Compound  Case  Functional  Remark  Result
SiH$_{2}$CH$_{3}$* → CH$_{3}$* + SiH$_{2}$* on Ru/Si-terminated RuSi(110) with the CsCl structure  -  RPBE//rev-vdW-DF2  not checked against measurements  surface reaction energy ΔE, each adsorbate in its own cell 1.07 eV
the gas-phase dissociation AlMe(OEt) → AlMe + OEt  -  B2GP-PLYP-D3(BJ)//ωB97X-D3(BJ)  not checked against measurements; a structure keeps a stray imaginary mode  BDE(0 K) 3.41 eV
gas-phase ion-pair formation e⁻ + 1-C4F8 → C2F5⁺ + C2F3⁻ + e⁻  parent molecule: octafluoro-1-butene  r2SCAN-D4//ωB97X-D3(BJ)  not checked against measurements  thermochemical threshold E$_{th}$(0 K) 11.44 eV
Cl-covered m-HfO$_{2}$(-111) (terminal: 2.3 nm⁻², bridging: 6.9 nm⁻²)  MoCl5 adsorbed, 1.31 nm² cell  transition-state theory on r2SCAN+rVV10  not checked against measurements; includes the strain of a crowded layer  Arrhenius desorption activation energy of the intact molecule at 250 °C 0.46 eV; log10 of the attempt frequency for molecular desorption in s⁻¹ at 250 °C 17.2; log10(k$_{des}$/s⁻¹) for molecular desorption at 150 °C 11.6; log10(k$_{des}$/s⁻¹) for molecular desorption at 250 °C 12.7